Calculated properties

Task: estimate the HISS result for a (010)-oriented Rb3LuF6 surface (C2/m) (13.1 Å film).
Answer: IP 9.49 eV

Q: What does r²SCAN+D3(BJ) give for sulfur incorporated on the oxygen sublattice (SO) (3-fold site) in Zn2WO4 (C2/c) (1 in 16)?
A: The calculated widest DOS gap near the Fermi level EF is 1.196 eV and the calculated energy gap between occupied and unoccupied states is 1.196 eV.

Task: estimate the SevenNet-l3i5 (machine-learned potential) result for AgGaSO (I2_12_12_1).
Answer: E_f -0.81 eV/atom

Q: What does GGA-PBEsol give for the (110) surface of TiTe4 (P4/mcc) (9.1 Å film)?
A: The IP is 4.51 eV.

Q: What does r²SCAN+rVV10 give for the (100) surface of LaRuCoB2 (I-4m2) (9.4 Å film)?
A: The surface energy is 2.50 J m⁻².

Q: What does GGA-PBEsol give for nitrogen incorporated on the carbon sublattice (NC) (site 1 of 2) in Nb2TiC3 (C2/m) (1 in 18)?
A: The density of states within about 0.4 eV of the Fermi energy is 0.329 states/eV per atom.

Q: What does r²SCAN give for MoWSi3C5 (Cm)?
A: The ρ is 6.116 g/cc, the average nearest-neighbor distance is 1.923 Å, the cell length a is 16.08 Å, the b-axis lattice constant is 3.172 Å, the c is 4.717 Å and the lattice parameter β (conventional cell) is 106.8 deg.

Task: estimate the GGA-PBEsol result for AgInSn3 (C2/m).
Answer: V/N 25.5 A^3/atom

Q: What does GGA-PBEsol give for a (0001)-oriented CrRu3 surface (P6_3/mmc) (10.6 Å film)?
A: The vacuum work function is 4.96 eV.

Task: estimate the MVS result for Sn4Ge6S2Te7Se (Pm).
Answer: median energy of optical transitions 1.854 eV

Q: What does MACE-MPA-0 (machine-learned potential) give for a neutral Si vacancy (7-fold site) in Ti2Si3 (P63/mmc) (40-atom cell, Si-rich)?
A: The formation enthalpy is 1.68 eV.

Q: What does vdW-DF2 give for a (010)-oriented Ca2PdCuAl4 surface (Amm2) (6.2 Å film)?
A: The density of states within about 0.2 eV of the Fermi energy is 0.751 states/eV per atom.

Q: What does HISS give for the neutral oxygen interstitial (O_i) in FePd2Cu (P4/mmm) (32-atom cell)?
A: The density of states within about 0.4 eV of the Fermi energy is 0.251 states/eV per atom, the spin polarization near EF is -24.52 %, the net magnetic moment of the simulation cell (spin only) is 30.86 μB and the maximum atom-resolved spin moment is 3.501 μB.

Task: estimate the optB88-vdW result for a neutral vacant cobalt site (VCo) (next to 6 Co, 1 Cu and 7 Ti) in Ti3Co4Cu (R-3m) (32-atom cell, from the pure elements) (remark: doubtful: it includes the strain energy of another functional's geometry).
Answer: formation enthalpy 1.26 eV

Q: What does BEEF-vdW give for iron incorporated on the rhodium sublattice (FeRh) in ScTiRh (P4/nmm) (1 in 8)?
A: The density of states within about 0.4 eV of the Fermi energy is 1.093 states/eV per atom.

Q: What does r²SCAN+D3(BJ)-ATM give for a neutral vacant carbon site (VC) (next to 3 Nb and 3 Y) in Y2Nb2C3 (P-1) (35-atom cell, from the pure elements) (remark: doubtful: it includes the strain energy of another functional's geometry)?
A: The formation enthalpy is 2.33 eV.